Simulation summary

Mg<sub>6</sub>Pd<sub>2</sub>Zn (space group No. 164), tin at the magnesium position (next to 3 Mg, 3 Pd and 1 Zn), 1 in 24 by GGA-PBEsol → average DOS within approximately ±0.4 eV of the Fermi level 0.304 states/eV per atom
GaAl5Sb6 (space group R3), Cd substituting for Ga, 1 in 4 by PET-OMAD-S (machine-learned potential) → ΔE<sub>sub</sub> 0.6 eV
ZrSnTeS3, P substituting for S (site 1 of 3) in a sheet, 1 in 18 by r²SCAN (remark: doubtful) → WF 5.8 eV
Sr<sub>3</sub>IrO<sub>6</sub> (space group No. 14), potassium at the strontium position (8-fold site), 1 in 12 by r²SCAN (remark: not the ground state) → calculated largest gap near E<sub>F</sub> 0.395 eV, calculated HOMO-LUMO energy gap ΔE<sub>HL</sub> 0.000 eV
BaPt<sub>4</sub>Si<sub>4</sub> (space group No. 87), (100) surface, 4.2 Å film by HSE → WF 4.6 eV
alumina (space group No. 8), neutral oxygen vacancy (3-fold site), 30-atom cell, O-rich by LDA (remark: doubtful: it includes the strain energy of another functional's geometry) → ΔE<sub>f</sub> 7.3 eV
LuB<sub>2</sub>C<sub>2</sub> (space group No. 127) by SCAN → average DOS within approximately ±0.4 eV of the Fermi level 0.151 states/eV per atom
CoPtNiSi6 (space group P3m1), neutral Ni vacancy, 36-atom cell, from the pure elements by LDA (remark: doubtful: it includes the strain energy of another functional's geometry) → ΔE<sub>f</sub> 2.9 eV